Simulation summary

crystal, symmetry, case, functional, result
V, Pm-3m, NSP calculation, r²SCAN, formation energy 0.05 eV per atom
BeSiAsP, Cc, -, r2SCAN+rVV10, calculated band gap 1.29 eV
Heusler Ir2MnGa, -, -, "r2SCAN, from the Fermi surface", mean plasma frequency 3.45 eV
BaAs2O6, C2/c, -, HSE, calculated band gap 4.97 eV